{"compound": "clean surface of Al2O3 in the amorphous phase", "system": "surface Al atom (bonded to 3 O, and to Cl of the adsorbate; 0.2 Å below the adsorbate-free surface's top heavy atom) beside reacted HfCl4 (split into Cl3Hf (on Al and O) and Cl (on Al)), adsorbate coverage of 0.90 per nm²", "method": "PBEsol ΔSCF on r2SCAN+rVV10 geometries", "remark": "its lab check passed, but had no case like this; one small patch, and a learned potential made the glass; other products may be lower", "ΔBE(Al 2p3/2) vs. the substrate peak [eV]": 0.54}
{"compound": "*SiH2CH2CHCH2 → *SiHCH2CHCH2 + *H on the Co/Si-terminated CoSi(100) facet", "method": "harmonic transition-state theory on rev-vdW-DF2", "remark": "this method missed its lab check on barriers", "log10 of the forward rate constant in s⁻¹ at 200 °C": 10.9, "log10 of the forward rate constant in s⁻¹ at 300 °C": 11.4, "log10 of the forward rate constant in s⁻¹ at 400 °C": 11.7}
{"compound": "Si–Si bond scission by OH⁻ in water for the silicon model cluster Si(SiH3)F2–SiH3", "system": "plus 3 explicit H2O, etchant conc. 1 M, proceeding associatively", "method": "PBE0-D3(BJ)/SMD//B3LYP-D4", "remark": "this method missed its lab check", "relative Gibbs energy of the post-reaction complex (25 °C, separated reactants as zero) [kJ mol⁻¹]": -144.0}
{"compound": "low quartz (O2Si)", "system": "interstitial C (C_i), charge-state-specific ground-state geometry", "method": "hybrid DFT (HSE06)", "remark": "not checked against measurements", "(2-/1-) thermodynamic transition level above the valence band edge [eV]": 6.88}